Formula & Space group & System & Theory & Remark & Result \\
\hline
ordered In0.5Ga0.5Te & - & isolated sheet, two layers, parallel, Te over a hollow & vdW-DF-cx & doubtful & VBM depth below vacuum 4.8 eV \\
ordered In0.5Ga0.5Se & - & isolated sheet, two layers, parallel, Se over a hollow & PBE+D3(BJ) & doubtful & VBM depth below vacuum 5.7 eV \\
monoclinic Zn3Cd3S2Se2Te2 & Pc & 2 + 2 superlattice & GGA-PBE & - & formation energy per atom -0.6 eV per atom \\
tetragonal FePdPt2 & P4/mmm & - & GGA-PBEsol & - & density of states within about 0.4 eV of the Fermi energy 1.087 states/eV per atom; electron spin polarization in an energy window around E_F -41.47 %; largest on-site spin moment 3.160 μ_B \\
GST124 (GeSb2Te4) & - & isolated sheet & rev-vdW-DF2 & doubtful & VBM depth below vacuum 4.8 eV \\
monoclinic Hf3ZrSi2N2 & Pm & - & DFT-LDA & - & density of states within about 0.4 eV of the Fermi energy 0.384 states/eV per atom \\
trigonal TaNbCN & P3 & 2 + 2 superlattice & GGA-PBEsol & - & atomic volume 12 Å³/atom \\
orthorhombic MoNiCuIr & Pmmm & - & PET-OMat-S (machine-learned potential) & - & Debye temperature (elastic) 336.4 K \\